crystal & symmetry & system & method & remark & result \\
\hline
Ga2Ta3Zr & Fmm2 & - & PBEsol & - & DOS near E_F (about ±0.4 eV) 0.486 states/eV per atom \\
AuPt2Mg3 & P4/mmm & neutral Au-site vacancy, supercell size: 54 atoms, reference: pure elements & rMS-RPBEl & doubtful: it includes the strain energy of another functional's geometry & formation enthalpy 1.11 eV \\
BiPtSb & P213 & (001) surface plane, 13.2 Å thick film & SevenNet-0 (machine-learned potential) & - & surface energy σ 0.45 J m-2 \\
SnC2O4 & C2/c & B on the C site, 1 of 12 replaced & HSE06 & doubtful: it includes the strain energy of another functional's geometry & energy of substitution -0.18 eV \\
SnRh2Ba & P63/mmc & (10-10) surface plane, 3.9 Å thick film & r²SCAN+SOC & - & calculated band gap E_g 0.00 eV \\
InGa3Al2As6 & C2 & (100) surface, 12.1 Å film & PET-OMat-S (machine-learned potential) & - & surface energy σ 0.61 J m-2 \\
Au6RuHf2 & C2/m & (001) surface plane, 12.4 Å thick film & PBEsol & - & surface energy σ 1.62 J m-2 \\
Pd2Sc3 & P4/mmm & - & HSE06 & doubtful: it includes the strain energy of another functional's geometry & E_f -0.81 eV per atom \\
Hf3Ta2NbC6 & Pmm2 & - & PBEsol & - & DOS near E_F (about ±0.4 eV) 0.260 states/eV per atom \\
Ti4WRu3 & P4/mmm & - & TASK & - & DOS near E_F (about ±0.2 eV) 0.463 states/eV per atom \\
Mg2NiCoSb2 & Ibam & - & r2SCAN & - & E_f -0.31 eV per atom \\
BiCu4Mg & F-43m & - & r²SCAN+rVV10 & - & DOS near E_F (about ±0.4 eV) 0.291 states/eV per atom \\
MgV5Ru6 & - & (001) film, about 13 Å thick ({110} on the underlying cubic axes), with Ni for the outermost Ru & HSE06 & - & DOS near E_F (about ±0.2 eV) 0.418 states/eV per atom; spin polarization ratio near the Fermi energy 40.36 %; maximum local spin moment 2.390 Bohr magnetons \\
NbTe2 & P63/mmc & 2D sheet, 3L & LDA (VWN) & - & DOS near E_F (about ±0.2 eV) 0.704 states/eV per atom \\
Co2Sn3 & P63/mmc & (0001) surface, 12.6 Å film & r2SCAN & - & calculated band gap E_g 0.00 eV \\
V & Im-3m & - & MS-B86bl & - & DOS near E_F (about ±0.4 eV) 1.635 states/eV per atom \\
Zr4PN2 & Cmcm & neutral P-site vacancy, calculated in a cell of 28 atoms & r2SCAN & - & mean radial shift ⟨Δr⟩ of the defect's first neighbours (negative if inward) -0.066 Å; largest displacement of a host atom 0.155 Å \\
D019 YMg3 & - & neutral Mg-site vacancy, 24-atom cell, Mg-rich growth conditions & MACE-MPA-0 (machine-learned potential) & - & formation enthalpy 1.26 eV \\
In2ZnPd3 & P4/mmm & (101) surface plane, 12.0 Å thick film & r²SCAN+SOC & - & DOS near E_F (about ±0.2 eV) 0.358 states/eV per atom \\
Ga6Y & P4/nbm & - & r2SCAN & - & E_f -0.36 eV per atom \\
WYN3 & C2/m & - & PBEsol & - & E_f -1.05 eV per atom \\
Pt5Cu2Ga & Pbam & Ag substituting for Cu, 1 in 8 & PBEsol & - & DOS near E_F (about ±0.4 eV) 0.632 states/eV per atom \\
LiYCu2P2 & P-3m1 & (10-10) surface, 10.2 Å film & r2SCAN & - & ⟨d_NN⟩ 2.377 Å; separation of the film's two opposite outermost atomic planes 9.082 Å; closest atom–atom distance 2.190 Å \\
TiTa2NbC4 & I-4m2 & - & PBEsol & - & DOS near E_F (about ±0.2 eV) 0.320 states/eV per atom; Voigt–Reuss–Hill shear modulus 233.2 GPa; VRH Young's modulus 563.2 GPa; second-order elastic constant C11 736.9 GPa; second-order elastic constant C12 110.4 GPa; second-order elastic constant C13 116.3 GPa \\